Calculated properties

gaseous Rh(OMe)⁻, anion of: methoxorhodium by ωB97M-V//ωB97X-D3(BJ) (remark: a ground state's spin is unsure; spin-contaminated) → spin multiplicity of the ground state 2
gaseous Ru(CO)4(NMe3) by ωB97M-V//PBE0-D3(BJ) → ground-state spin multiplicity 1
gaseous TaBr2⁻, anion of: tantalum dibromide by ωB97M-V//ωB97X-D3(BJ) (remark: a ground state's spin is unsure) → spin multiplicity of the ground state 3
gaseous MoClBr⁻, anion of: bromochloromolybdenum by ωB97M-V//ωB97X-D3(BJ) → spin multiplicity of the ground state 6
gaseous Cu(hfac)2(OH2), hfac: hexafluoroacetylacetonato by ωB97M-V//PBE0-D3(BJ) → ground-state spin multiplicity 2
gaseous GeF(NH2), name: amidofluorogermanium by ωB97M-V//ωB97X-D3(BJ) → spin multiplicity of the ground state 1
gaseous PtF3 by ωB97M-V//PBE0-D3(BJ) → ground-state spin multiplicity 2
gaseous Cu(OAc) by ωB97M-V//PBE0-D3(BJ) → ground-state spin multiplicity 1